First-principles data

At the LAK on r2SCAN geometries level, an O atom (bonded to 1 In and 2 Ga; 2.67 Å from the defect) at an O vacancy holding two H (charge 0; as two H on metals; the missing O was bonded to 2 In, 1 Ga and 1 Zn; nearest metals Ga at 1.7 Å, Zn at 2.1 Å, In at 2.5 Å, In at 2.8 Å and Ga at 2.9 Å) in low-density a-InGaZnO$_4$ (ρ = 5.53 g/cm³) (remark: such values missed their lab check; a learned potential made the glass) shows a quadrupole coupling C_Q of ¹⁷O of 5.12 MHz.